Simulation summary

harmonic transition-state theory on rev-vdW-DF2 run on elementary step *CH₃CH₂OH → *CH₃CHOH + *H on Rh(111) in the presence of 1.9 adsorbed MeCp per nm², 1.57 nm² cell (remark: this method missed its lab check on clean surfaces' barriers) finished: log10 of the forward rate constant in s⁻¹ (200 °C) = 7.5, log10 of the forward rate constant in s⁻¹ (300 °C) = 8.5, log10 of the forward rate constant in s⁻¹ (400 °C) = 9.2, log10 of the backward rate constant in s⁻¹ (300 °C, per site at unit coverages) = 7.4
harmonic transition-state theory on optB88-vdW//rev-vdW-DF2 run on reaction SiCl4* → SiCl3* + Cl* on Ni-terminated δ-Ni2Si(100) (axes b < a < c) precovered with 5.7 Cl per nm², 1.05 nm² cell (remark: the same calculation in rev-vdW-DF2 missed its lab check on clean surfaces' barriers; DFT didn't follow the whole path; may be too fast, as any rise to the separated fragments isn't counted) finished: log10 of the forward rate constant in s⁻¹ (200 °C) = 3.7, log10 of the forward rate constant in s⁻¹ (300 °C) = 5.2, log10 of the forward rate constant in s⁻¹ (400 °C) = 6.2
harmonic transition-state theory on optB88-vdW//rev-vdW-DF2 run on reaction MoO2(acac)2* → MoO2(acac)* + acac* on Mo(321) precovered with 5.4 Al per nm², 1.67 nm² cell, acac: acetylacetonate (remark: the same calculation in rev-vdW-DF2 missed its lab check on clean surfaces' barriers; the barrier may be too high, as the path starts above the reactants' lowest state; may be too fast, as any rise to the separated fragments isn't counted) finished: log10 of the forward rate constant in s⁻¹ (200 °C) = 4.8, log10 of the forward rate constant in s⁻¹ (300 °C) = 6.6, log10 of the forward rate constant in s⁻¹ (400 °C) = 7.8, log10 of the reaction probability per collision from the gas (300 °C) = 0.0
harmonic transition-state theory on RPBE//rev-vdW-DF2 run on surface reaction AlI₃(a) → AlI₂(a) + I(a) on the Al termination of Al₃Ta(110) in the presence of 17.2 preadsorbed Al atoms per nm², 1.4 nm² cell (remark: may be too fast, as any rise to the separated fragments isn't counted) finished: log10 of the forward rate constant in s⁻¹ (200 °C) = 12.2, log10 of the forward rate constant in s⁻¹ (300 °C) = 12.2, log10 of the forward rate constant in s⁻¹ (400 °C) = 12.3, log10 of the reaction probability per collision from the gas (300 °C) = -0.8